Simulation summary

formula, case, method, remark, result
wurtzite-structure Al0.67Sc0.33N with 8.33% of its cation sites occupied by Y, "(0001) layer biaxially strained by -1%, one quasi-random Al28Sc16Y4N48 structure, one polar domain", PBEsol, the same calculation in r2SCAN+rVV10 missed its lab check, "d33,f (clamped film, out-of-plane) 12.63 pm/V"
wurtzite-type GaN with zinc substituted on 8.33% and silicon on 8.33% of the cation sites, "(0001) layer biaxially strained by 0%, one quasi-random Ga40Zn4Si4N48 structure, one polar domain", PBEsol, the same calculation in r2SCAN+rVV10 missed its lab check, "d33,f (clamped film, out-of-plane) 1.91 pm/V"
wurtzite-structure AlN with 4.17% of its cation sites occupied by B, "(0001) layer biaxially strained by -1%, one quasi-random Al46B2N48 structure, one polar domain", r²SCAN+rVV10, this method missed its lab check, "d33,f (clamped film, out-of-plane) 3.03 pm/V"
Pca2₁ ZrO2 with Al on 12.5% and Ta on 12.5% of the cation sites, "stress-free, one Zr24Al4Ta4O64 SQS, monodomain, 1 = long axis, 3 = polarization direction with fluorite as the nonpolar reference", r²SCAN+rVV10, not checked against measurements, "effective thin-film piezoelectric constant d33,f, clamped in plane, along c -5.39 pm/V"
polar orthorhombic (Pca21) ZrO2, "(111) film at -2% biaxial strain, single domain, axis 1 the long one and 3 along the polarization as counted from fluorite", LDA, not checked against measurements, "d33,f (clamped film, out-of-plane) -3.14 pm/V"
wurtzite-type AlN with magnesium substituted on 8.33% and hafnium on 8.33% of the cation sites, "(0001) layer biaxially strained by 0%, one quasi-random Al40Mg4Hf4N48 structure, one polar domain", LDA, the same calculation in r2SCAN+rVV10 missed its lab check, "d33,f (clamped film, out-of-plane) 7.15 pm/V"
Al-doped polar orthorhombic Hf0.5Zr0.5O2 (Pca2₁) with Al on 12.5% of cation sites and charge-compensating vacancies on 3.12% of O sites, "single-domain (111) epitaxial film at 0% in-plane biaxial strain, single Hf14Zr14Al4O62 SQS, 1 ∥ long axis, 3 ∥ polarization defined relative to the fluorite phase", r²SCAN+rVV10, not checked against measurements; the polar phase is strongly distorted; a more distorted form of the stress-free polar phase is lower; linear only in small strains, "d33,f (clamped film, out-of-plane) -5.01 pm/V"
polar orthorhombic (Pca21) ZrO2 with Ce on 6.25% of the cation sites, "(001) film at +2% biaxial strain, one quasi-random Zr30Ce2O64 cell, single domain, axis 1 the long one and 3 along the polarization as counted from fluorite", LDA, not checked against measurements, "d33,f (clamped film, out-of-plane) -7.38 pm/V"
polar orthorhombic (Pca21) HfO2, "(111) film at +1% biaxial strain, single domain, axis 1 the long one and 3 along the polarization as counted from fluorite", PBEsol, not checked against measurements, "d33,f (clamped film, out-of-plane) -1.37 pm/V"
Gd-doped polar orthorhombic HfO2 (Pca2₁) with Gd on 12.5% of cation sites and charge-compensating vacancies on 3.12% of O sites, "single-domain (001) epitaxial film at -2% in-plane biaxial strain, single Hf28Gd4O62 SQS, 1 ∥ long axis, 3 ∥ polarization defined relative to the fluorite phase", LDA, not checked against measurements; functionals disagree widely, "d33,f (clamped film, out-of-plane) -1.42 pm/V"
wurtzite-structure Al0.75Sc0.25N with 8.33% of its cation sites occupied by Y, "(0001) layer biaxially strained by +2%, one quasi-random Al32Sc12Y4N48 structure, one polar domain", r2SCAN, the same calculation in r2SCAN+rVV10 missed its lab check, "d33,f (clamped film, out-of-plane) 14.97 pm/V"
Ti-doped polar orthorhombic HfO2 (Pca2₁) with Ti on 6.25% of cation sites, "single-domain (111) epitaxial film at -1% in-plane biaxial strain, single Hf30Ti2O64 SQS, 1 ∥ long axis, 3 ∥ polarization defined relative to the fluorite phase", r²SCAN+rVV10, not checked against measurements, "d33,f (clamped film, out-of-plane) -1.67 pm/V"